Calculated properties

With DFT (LDA), we obtain for MnCrB4 (P6/mmm) (2 + 2 superlattice) (remark: doubtful) a G_H of 193.0 GPa, a modulus of elasticity (Hill average) of 477.7 GPa, an elastic tensor component C11 of 642.5 GPa, an elastic tensor component C12 of 197.6 GPa, an elastic tensor component C13 of 168.0 GPa and an elastic tensor component C33 of 433.5 GPa.
Calculations on TaTiIr2Rh2Zn2 (P-4m2) (1 + 1 superlattice) with SCAN (remark: doubtful: the average over energy may be far from the value at the Fermi level itself, and can even change the other way) yield a D(E) averaged from about 0.4 eV below to about 0.4 eV above E_F of 0.283 states/eV per atom.
With DFT (PBEsol), we obtain for Hf2RuRh (P4/mmm, tetragonal) (m/n superlattice, m = 4, n = 4) (remark: doubtful: the cells may differ in a second way, such as a distortion that only some of them made, so their differences needn't come from the stated change) a D(E) averaged from about 0.4 eV below to about 0.4 eV above E_F of 0.582 states/eV per atom.
Calculations on MoWIr2Co4 (Cm) (2 + 2 superlattice) with DFT (r2SCAN) yield a calculated energy gap of 0.00 eV.